compound  space group  functional  result
MgGaMoO4  Imma, no. 74  r2SCAN+U  √⟨u_a²⟩ of Mo at 298 K 0.060 Å; root mean square displacement (RMSD) of Mo along the crystallographic b axis at 298 K 0.054 Å; Mo c-axis RMS displacement at 298 K 0.053 Å; √⟨u_a²⟩ of O at 298 K 0.068 Å; root mean square displacement (RMSD) of O along the crystallographic b axis at 298 K 0.071 Å; O c-axis RMS displacement at 298 K 0.068 Å
MgPtSi  Pnma, no. 62  r2SCAN  √⟨u_a²⟩ of Mg at 298 K 0.101 Å; root mean square displacement (RMSD) of Mg along the crystallographic b axis at 298 K 0.102 Å; Mg c-axis RMS displacement at 298 K 0.098 Å; √⟨u_a²⟩ of Pt at 298 K 0.100 Å; root mean square displacement (RMSD) of Pt along the crystallographic b axis at 298 K 0.086 Å; Pt c-axis RMS displacement at 298 K 0.082 Å
Cu2P7  C2/m, no. 12  r2SCAN  √⟨u_a²⟩ of Cu at 298 K 0.094 Å; root mean square displacement (RMSD) of Cu along the crystallographic b axis at 298 K 0.084 Å; Cu c-axis RMS displacement at 298 K 0.095 Å; √⟨u_a²⟩ of P at 298 K 0.078 Å; root mean square displacement (RMSD) of P along the crystallographic b axis at 298 K 0.079 Å; P c-axis RMS displacement at 298 K 0.077 Å
ZnV3O7  P-1  r2SCAN+U  √⟨u_a²⟩ of Zn at 298 K 0.100 Å; root mean square displacement (RMSD) of Zn along the crystallographic b axis at 298 K 0.093 Å; Zn c-axis RMS displacement at 298 K 0.092 Å; √⟨u_a²⟩ of V at 298 K 0.105 Å; root mean square displacement (RMSD) of V along the crystallographic b axis at 298 K 0.102 Å; V c-axis RMS displacement at 298 K 0.101 Å
K2Hf2O5  Pnna, no. 52  r2SCAN  √⟨u_a²⟩ of K at 298 K 0.134 Å; root mean square displacement (RMSD) of K along the crystallographic b axis at 298 K 0.130 Å; K c-axis RMS displacement at 298 K 0.162 Å; √⟨u_a²⟩ of Hf at 298 K 0.066 Å; root mean square displacement (RMSD) of Hf along the crystallographic b axis at 298 K 0.067 Å; Hf c-axis RMS displacement at 298 K 0.068 Å
Cr2AlC  R-3m, no. 166  r2SCAN  Cr c-axis RMS displacement at 298 K 0.061 Å; Cr RMS displacement ⊥ c at 298 K 0.060 Å; Al c-axis RMS displacement at 298 K 0.067 Å; Al RMS displacement ⊥ c at 298 K 0.087 Å; C c-axis RMS displacement at 298 K 0.072 Å; C RMS displacement ⊥ c at 298 K 0.063 Å
NaNbSe2  P63/mmc, no. 194  r2SCAN  Na c-axis RMS displacement at 298 K 0.108 Å; Na RMS displacement ⊥ c at 298 K 0.121 Å; Nb c-axis RMS displacement at 298 K 0.066 Å; Nb RMS displacement ⊥ c at 298 K 0.071 Å; Se c-axis RMS displacement at 298 K 0.072 Å; Se RMS displacement ⊥ c at 298 K 0.079 Å
nickelaustinite CaNi(AsO4)(OH)  -  r2SCAN+U  √⟨u_a²⟩ of H at 298 K 0.151 Å; root mean square displacement (RMSD) of H along the crystallographic b axis at 298 K 0.114 Å; H c-axis RMS displacement at 298 K 0.148 Å; √⟨u_a²⟩ of As at 298 K 0.065 Å; root mean square displacement (RMSD) of As along the crystallographic b axis at 298 K 0.068 Å; As c-axis RMS displacement at 298 K 0.065 Å
ordered SrW0.5Mo0.5O3  P21/c, no. 14  r2SCAN+U  √⟨u_a²⟩ of Mo at 298 K 0.053 Å; root mean square displacement (RMSD) of Mo along the crystallographic b axis at 298 K 0.053 Å; Mo c-axis RMS displacement at 298 K 0.052 Å; √⟨u_a²⟩ of O at 298 K 0.085 Å; root mean square displacement (RMSD) of O along the crystallographic b axis at 298 K 0.090 Å; O c-axis RMS displacement at 298 K 0.086 Å
AuGaO2  P63/mmc, no. 194  r2SCAN  Au c-axis RMS displacement at 298 K 0.061 Å; Au RMS displacement ⊥ c at 298 K 0.080 Å; Ga c-axis RMS displacement at 298 K 0.072 Å; Ga RMS displacement ⊥ c at 298 K 0.061 Å; O c-axis RMS displacement at 298 K 0.066 Å; O RMS displacement ⊥ c at 298 K 0.072 Å
CaSnO3  Cmcm, no. 63  r2SCAN  √⟨u_a²⟩ of Ca at 298 K 0.069 Å; root mean square displacement (RMSD) of Ca along the crystallographic b axis at 298 K 0.074 Å; Ca c-axis RMS displacement at 298 K 0.089 Å; √⟨u_a²⟩ of Sn at 298 K 0.054 Å; root mean square displacement (RMSD) of Sn along the crystallographic b axis at 298 K 0.059 Å; Sn c-axis RMS displacement at 298 K 0.056 Å
Cr2MoO6  P42/mnm  r2SCAN+U  Cr c-axis RMS displacement at 298 K 0.051 Å; Cr RMS displacement ⊥ c at 298 K 0.057 Å; Mo c-axis RMS displacement at 298 K 0.050 Å; Mo RMS displacement ⊥ c at 298 K 0.055 Å; O c-axis RMS displacement at 298 K 0.063 Å; O RMS displacement ⊥ c at 298 K 0.070 Å
Na6ZnS4  P63mc, no. 186  r2SCAN  Na c-axis RMS displacement at 298 K 0.151 Å; Na RMS displacement ⊥ c at 298 K 0.144 Å; Zn c-axis RMS displacement at 298 K 0.116 Å; Zn RMS displacement ⊥ c at 298 K 0.108 Å; S c-axis RMS displacement at 298 K 0.121 Å; S RMS displacement ⊥ c at 298 K 0.116 Å
La3AlO6  Cmc21, no. 36  r2SCAN  √⟨u_a²⟩ of O at 298 K 0.094 Å; root mean square displacement (RMSD) of O along the crystallographic b axis at 298 K 0.088 Å; O c-axis RMS displacement at 298 K 0.084 Å
ordered Bi2Te1.5Se1.5  R3m, no. 160  r2SCAN+rVV10  Bi c-axis RMS displacement at 298 K 0.131 Å; Bi RMS displacement ⊥ c at 298 K 0.107 Å; Te c-axis RMS displacement at 298 K 0.120 Å; Te RMS displacement ⊥ c at 298 K 0.104 Å; Se c-axis RMS displacement at 298 K 0.113 Å; Se RMS displacement ⊥ c at 298 K 0.101 Å
ordered ZnGeAs0.5P1.5  C2, no. 5  r2SCAN  √⟨u_a²⟩ of As at 298 K 0.084 Å; root mean square displacement (RMSD) of As along the crystallographic b axis at 298 K 0.082 Å; As c-axis RMS displacement at 298 K 0.083 Å; √⟨u_a²⟩ of P at 298 K 0.081 Å; root mean square displacement (RMSD) of P along the crystallographic b axis at 298 K 0.083 Å; P c-axis RMS displacement at 298 K 0.082 Å
Li2FeSiO4  P21/c  r2SCAN+U  √⟨u_a²⟩ of Li at 298 K 0.100 Å; root mean square displacement (RMSD) of Li along the crystallographic b axis at 298 K 0.109 Å; Li c-axis RMS displacement at 298 K 0.099 Å; √⟨u_a²⟩ of Fe at 298 K 0.085 Å; root mean square displacement (RMSD) of Fe along the crystallographic b axis at 298 K 0.095 Å; Fe c-axis RMS displacement at 298 K 0.094 Å
Li4UO5  I4/m, no. 87  r2SCAN  Li c-axis RMS displacement at 298 K 0.144 Å; Li RMS displacement ⊥ c at 298 K 0.120 Å; U c-axis RMS displacement at 298 K 0.054 Å; U RMS displacement ⊥ c at 298 K 0.061 Å; O c-axis RMS displacement at 298 K 0.099 Å; O RMS displacement ⊥ c at 298 K 0.088 Å
AgScHfS4  Imma, no. 74  r2SCAN  √⟨u_a²⟩ of Hf at 298 K 0.088 Å; root mean square displacement (RMSD) of Hf along the crystallographic b axis at 298 K 0.106 Å; Hf c-axis RMS displacement at 298 K 0.093 Å; √⟨u_a²⟩ of S at 298 K 0.093 Å; root mean square displacement (RMSD) of S along the crystallographic b axis at 298 K 0.097 Å; S c-axis RMS displacement at 298 K 0.093 Å
Na2BaMg(PO4)2  P-3  r2SCAN  P c-axis RMS displacement at 298 K 0.069 Å; P RMS displacement ⊥ c at 298 K 0.069 Å; O c-axis RMS displacement at 298 K 0.097 Å; O RMS displacement ⊥ c at 298 K 0.102 Å
Ba4Mn3O7(BO3)  Amm2, no. 38  r2SCAN+U  √⟨u_a²⟩ of B at 298 K 0.077 Å; root mean square displacement (RMSD) of B along the crystallographic b axis at 298 K 0.146 Å; B c-axis RMS displacement at 298 K 0.073 Å; √⟨u_a²⟩ of O at 298 K 0.091 Å; root mean square displacement (RMSD) of O along the crystallographic b axis at 298 K 0.129 Å; O c-axis RMS displacement at 298 K 0.110 Å
Ba3MnSb2O9  C2/c, no. 15  r2SCAN+U  √⟨u_a²⟩ of Ba at 298 K 0.089 Å; root mean square displacement (RMSD) of Ba along the crystallographic b axis at 298 K 0.088 Å; Ba c-axis RMS displacement at 298 K 0.100 Å; √⟨u_a²⟩ of Mn at 298 K 0.074 Å; root mean square displacement (RMSD) of Mn along the crystallographic b axis at 298 K 0.074 Å; Mn c-axis RMS displacement at 298 K 0.072 Å
MgAl2TeS6  C2/c, no. 15  r2SCAN  √⟨u_a²⟩ of Mg at 298 K 0.118 Å; root mean square displacement (RMSD) of Mg along the crystallographic b axis at 298 K 0.118 Å; Mg c-axis RMS displacement at 298 K 0.105 Å; √⟨u_a²⟩ of Al at 298 K 0.096 Å; root mean square displacement (RMSD) of Al along the crystallographic b axis at 298 K 0.101 Å; Al c-axis RMS displacement at 298 K 0.095 Å
ilmenite ZnSnO3  -  r2SCAN  Zn c-axis RMS displacement at 298 K 0.092 Å; Zn RMS displacement ⊥ c at 298 K 0.079 Å; Sn c-axis RMS displacement at 298 K 0.073 Å; Sn RMS displacement ⊥ c at 298 K 0.060 Å; O c-axis RMS displacement at 298 K 0.085 Å; O RMS displacement ⊥ c at 298 K 0.075 Å
wurtz-stannite Li2CdGeS4  -  r2SCAN  √⟨u_a²⟩ of Ge at 298 K 0.098 Å; root mean square displacement (RMSD) of Ge along the crystallographic b axis at 298 K 0.104 Å; Ge c-axis RMS displacement at 298 K 0.103 Å; √⟨u_a²⟩ of S at 298 K 0.115 Å; root mean square displacement (RMSD) of S along the crystallographic b axis at 298 K 0.117 Å; S c-axis RMS displacement at 298 K 0.117 Å
Ti3Sn7O20  Cmmm  r2SCAN  √⟨u_a²⟩ of O at 298 K 0.076 Å; root mean square displacement (RMSD) of O along the crystallographic b axis at 298 K 0.078 Å; O c-axis RMS displacement at 298 K 0.064 Å
HfZrO4  Cmmm  r2SCAN  √⟨u_a²⟩ of O at 298 K 0.079 Å; root mean square displacement (RMSD) of O along the crystallographic b axis at 298 K 0.079 Å; O c-axis RMS displacement at 298 K 0.067 Å
CrZrTaO6  P42nm, no. 102  r2SCAN+U  O c-axis RMS displacement at 298 K 0.067 Å; O RMS displacement ⊥ c at 298 K 0.076 Å
CsCa(CO3)F  P-62m  r2SCAN  O c-axis RMS displacement at 298 K 0.146 Å; O RMS displacement ⊥ c at 298 K 0.099 Å; F c-axis RMS displacement at 298 K 0.092 Å; F RMS displacement ⊥ c at 298 K 0.148 Å
NiSnSbO6  C2/c, no. 15  r2SCAN+U  √⟨u_a²⟩ of Sb at 298 K 0.058 Å; root mean square displacement (RMSD) of Sb along the crystallographic b axis at 298 K 0.057 Å; Sb c-axis RMS displacement at 298 K 0.069 Å; √⟨u_a²⟩ of O at 298 K 0.079 Å; root mean square displacement (RMSD) of O along the crystallographic b axis at 298 K 0.075 Å; O c-axis RMS displacement at 298 K 0.083 Å
Gd2SiO4Te  Pbcm, no. 57  r2SCAN  √⟨u_a²⟩ of Gd at 298 K 0.069 Å; root mean square displacement (RMSD) of Gd along the crystallographic b axis at 298 K 0.077 Å; Gd c-axis RMS displacement at 298 K 0.087 Å; √⟨u_a²⟩ of Si at 298 K 0.060 Å; root mean square displacement (RMSD) of Si along the crystallographic b axis at 298 K 0.066 Å; Si c-axis RMS displacement at 298 K 0.064 Å
K2(HCO3)F·H2O  P21/m, no. 11  r2SCAN  √⟨u_a²⟩ of K at 298 K 0.163 Å; root mean square displacement (RMSD) of K along the crystallographic b axis at 298 K 0.157 Å; K c-axis RMS displacement at 298 K 0.175 Å; √⟨u_a²⟩ of H at 298 K 0.181 Å; root mean square displacement (RMSD) of H along the crystallographic b axis at 298 K 0.218 Å; H c-axis RMS displacement at 298 K 0.173 Å